In2S2Se (R-3m) / rMS-RPBEl / harmonic average of the effective mass of holes over crystal directions: 0.660 m₀
Ca2MgSbBi (Cmc21) / PBE0 / calculated energy gap: 1.12 eV
CdMgSe2 (P-4m2), on the lattice of MgCdS2 / GLLB-SC / electron effective mass: 0.19 m₀
AgV2O6 (P-1), at 6 GPa / DFT (PBEsol) / longest O–X distance (X = first-shell neighbor): 2.030 Å / relative volume change: -18.41 %
SnSc2GeO5 (P3m1) / hybrid DFT (HSE06) / lowest photon energy hν with α ≥ 10 μm⁻¹: 0.510 eV / reflectance R at λ = 589 nm: 23.70 % / RI at 589 nm: 2.631 / extinction coefficient κ (λ = 589 nm): 0.780 / RI at 193 nm: 2.358 / extinction coefficient κ (λ = 193 nm): 1.658
Sn4TeS7 (P3m1), +1.5% biaxial strain in the (0001) plane / evGW0@r2SCAN / calculated energy gap: 1.79 eV
MnBa2O3 (P-3m1), at 4 GPa / HLE17 / net magnetic moment μ: 0.83 μB per atom
MnKRbF6 (F-43m), spins up-up-down-down / Hartree-Fock (remark: doubtful: the k-mesh, or the interpolation on it, may be too coarse) / E − E(FM start): -0.290 meV per Mn atom
Hf2SnSSe5 (Cm) / MACE-MPA-0 (machine-learned potential) (remark: doubtful: it includes the strain energy of another functional's geometry) / E_f: -1.01 eV atom⁻¹
Mg4Sn3S7 (Imm2), at 1.5 GPa / hybrid DFT (HSE06) / length of lattice vector a: 3.777 Å / length of lattice vector b: 5.508 Å / lattice parameter c: 27.49 Å / density: 3.936 g/cm^3 / average nearest-neighbor distance ⟨d_NN⟩: 2.617 Å / shortest center-to-vertex distance in the Mg coordination polyhedron: 2.530 Å
AlRu4Hf3 (R-3m) / PET-OMat-S (machine-learned potential) / G_VRH: 93.40 GPa / aggregate Young's modulus Y (VRH): 241.8 GPa / elastic stiffness coefficient c11: 317.1 GPa / elastic stiffness coefficient c12: 129.0 GPa / elastic stiffness coefficient c13: 141.0 GPa / elastic stiffness coefficient c33: 305.4 GPa
VNa3Te4 (P-43m) / hybrid DFT (HSE06) / calculated energy gap: 2.00 eV
VZrHfSe6 (R3) / r2SCAN+D3(BJ) / reflectance R at λ = 589 nm: 36.10 % / RI at 589 nm: 3.209 / extinction coefficient κ (λ = 589 nm): 1.540 / RI at 193 nm: 1.652 / extinction coefficient κ (λ = 193 nm): 1.740
Zr3CN2 (P-3m1) / DFT (LDA) / calculated energy gap: 0.00 eV
Ga2Si4O11 (P-1), on the lattice of Al2Si4O11 / vdW-DF2 / calculated min. direct gap: 4.191 eV
Pd3SeS5 (R3) / WC (remark: doubtful: it includes the strain energy of another functional's geometry) / E_f: -0.28 eV atom⁻¹
hexagonal triuranium octoxide / HSE12s (remark: doubtful: it includes the strain energy of another functional's geometry) / relative energy vs. the Cmmm polymorph: 74.55 meV/atom
AlGaCu2O2Se2 (C2) / SCAN (remark: doubtful: it includes the strain energy of another functional's geometry) / E_f: -1.07 eV atom⁻¹
Li2MgGeS4 (I-42m) / hybrid DFT (HSE06) / V/N: 20.6 Å³ per atom
RhIr3La2Ge4 (P-4m2), at 10 GPa / DFT (r2SCAN) / reflectance R at λ = 589 nm: 52.18 % / RI at 589 nm: 2.772 / extinction coefficient κ (λ = 589 nm): 2.993 / RI at 193 nm: 2.095 / extinction coefficient κ (λ = 193 nm): 1.774
Ba2NiWO6 (Fm-3m) / SevenNet-l3i5 (machine-learned potential) / G_VRH: 65.17 GPa / aggregate Young's modulus Y (VRH): 168.6 GPa / elastic stiffness coefficient c11: 205.9 GPa / elastic stiffness coefficient c12: 101.3 GPa / elastic stiffness coefficient c44: 75.51 GPa / isotropic Poisson ratio (VRH): 0.294
RhIrCr2Zr4 (P4/mmm), on the lattice of Nb4Cr2IrRh / DFT (LDA) / net magnetic moment μ: 0.00 μB per atom
C14H12O8S4 (P-1), +1% uniaxial strain along [001], other dimensions held / DD-r2SCANH / calculated energy gap: 2.80 eV
Fe4ZrHf3 (P4/mmm) / DFT (PBEsol) / V/N: 14.9 Å³ per atom